[r2SCAN] monoclinic SrCaN(110) surface in P2/m, 6.3 Å thick film: work function = 2.4 eV